Simulation summary

Within r2SCAN, VPd3 in Pm-3m (+1% biaxial strain in the (001) plane, other dimensions held) is found to have a mean distance to the nearest neighbour of 2.755 Å, a shortest distance from V to its first shell of neighbours of 2.755 Å and a longest distance from V to its first shell of neighbours of 2.769 Å. TiNb3W3Al in No. 146 (uniaxial ε_[11-20] = +1.5%, ε⊥ = 0) was studied in r2SCAN, where its mean distance to the nearest neighbour equals 2.626 Å, its shortest distance from Ti to its first shell of neighbours equals 2.845 Å and its longest distance from Ti to its first shell of neighbours equals 2.893 Å.